Simulation summary

r²SCAN with semicore states gives an O atom (bonded to 1 Ga and 2 Zn at 1.85 to 1.93 Å) in a-InGaZnO4 model prepared by cooling at 3 K/ps (quenched structure 2, no defects) (remark: such values missed their lab check; a learned potential made the glass) a C_Q (e²qQ/h) of ¹⁷O of 3.94 MHz.